VPtSe4, atomically thin sheet; PBEsol+SOC; largest spin moment on one atom 1.144 μB; largest orbital moment on one atom, in size 0.018 μB
ZrTiMn4(10-10) surface [P-3m1], 8.3 Å thick; PBEsol; work function 3.67 eV